With r2SCAN, we obtain for a (112)-oriented surface of TaWB2 (C2/m) (remark: on (112), next to Ta, at a higher saddle than the lowest, with the bond at 1.23 Å) a transition-state energy for splitting N2 in r2SCAN of 0.50 eV.